First-principles data

As vacancy near the pseudomorphic In0.5Ga0.5As/InP(001) interface, at a depth of 3.7 Å in the In0.5Ga0.5As from interface 1, with 2 Ga + 2 In as nearest neighbors | HSE06 (remark: one site in one model; the defect moves or rebonds away from this site; not converged with the cell's size; this method missed its lab check) | effective correlation energy U (charge -2): -0.24 eV
wz-GaN:Mg,Sn with 16.7% Mg and 16.7% Sn as percentages of all cation sites, no applied stress, one quasirandom Ga32Mg8Sn8N48 supercell, lowest-energy route found for polarity inversion of 48 f.u., path unconstrained | r2SCAN+rVV10 | volume per cation site (at the transition state): 24.73 Å³ | c/a ratio (at the transition state): 1.627 | calculated band gap (at the transition state): 1.07 eV
aluminium antimonide (AlSb) (F-43m), knocked-on antimony atom, PKA coordinated by 4 Al, 144-atom supercell, 0 K, recoil direction [0.32 -0.48 1], 26° from the direction to a bonded neighbor, impact parameter 1.2 Å with the Al atom 2.4 Å ahead, single trajectory, PKA energy 14.3 eV | r2SCAN molecular dynamics | kinetic energy of the struck atom (at 863.39 fs): 0.42 eV | kinetic energy of the struck atom (at 1291.92 fs): 0.12 eV
the reaction CHCHCHCHCH* + O* → CHCHCHCHC* + OH* on Pt(111) | harmonic transition-state theory on RPBE//rev-vdW-DF2 | log10 of the forward rate constant in s⁻¹ (200 °C, per site at unit coverages): 0.9 | log10 of the forward rate constant in s⁻¹ (300 °C, per site at unit coverages): 3.1 | log10 of the forward rate constant in s⁻¹ (400 °C, per site at unit coverages): 4.6 | log10 of the backward rate constant in s⁻¹ (300 °C, per site at unit coverages): 1.5